Calculated properties

formula, space group, functional, result
BaGaPRu, "P4/nmm, No. 129", r²SCAN, intensity reflection coefficient at 450 nm 37 %; intensity reflection coefficient at 550 nm 47 %; intensity reflection coefficient at 633 nm 53 %; intensity reflection coefficient at 650 nm 55 %
Pd3ScSn2, "Cmmm, No. 65", r²SCAN, number of 3d electrons per scandium atom in filled states 1.7; Sc 3d-band center vs. E_F (occupied states) -2.75 eV; number of 4d electrons per palladium atom in filled states 9.4; Pd 4d-band center vs. E_F (occupied states) -3.48 eV; number of 5s electrons per tin atom in filled states 1.5; Sn 5s-band center vs. E_F (occupied states) -7.54 eV
O2Sc4Si3Y2, "I4/mmm, No. 139", r²SCAN, total magnetic moment per atom 0.1 Bohr magnetons per atom
Cs2GeLi2O4, "P-1, No. 2", r²SCAN, B/G 1.98; longitudinal sound velocity 3.81 km s⁻¹; S-wave velocity V_S 2.10 km s⁻¹; average acoustic velocity 2.34 km s⁻¹; characteristic Debye temperature Θ 272 K; theoretical minimum κ_L 0.68 W m-1 K-1